Computed values

formula & space group & case & functional & E_f [eV/atom] \\
\hline
BaCu2TiSe4 & Ama2 & - & HSEsol & -1.23 \\
Na2Hg2Te3 & I213 & - & HSE06+D3 & -0.41 \\
vanadium(III) oxyfluoride (VOF) & P213 & - & DFT-PBE & -2.44 \\
InTiCl3 & C2/m & - & r²SCAN+U+rVV10 & -1.47 \\
RbNa2NiO2 & I4/mmm & - & DFT-r2SCAN & -1.20 \\
Mn3Co4Sn & Im-3m & - & DFT-r2SCAN & -0.08 \\
TiTc2Si & Fm-3m & - & DFT-r2SCAN & -0.59 \\
LaOs2Be2 & I4/mmm & - & r²SCAN+rVV10 & -0.02 \\
Rb2FeGaO4 & Pc & - & r²SCAN+U & -1.91 \\
LaTiSe3 & Cmcm & - & DFT-r2SCAN & -1.84 \\
Ca2Mn5Al3 & I4/mmm & - & DFT-r2SCAN & -0.17 \\
Ta2Nb2W3 & I4/mmm & no spin & DFT-r2SCAN & -0.07 \\
NiTaO4 & P21/c & - & r²SCAN+U & -2.19 \\
hcp osmium & - & - & DFT-PBE & 0.00 \\
BaNiC2 & P-6m2 & - & r²SCAN+rVV10 & 0.03 \\
ZrMnGe & Pnma & - & DFT-r2SCAN & -0.71 \\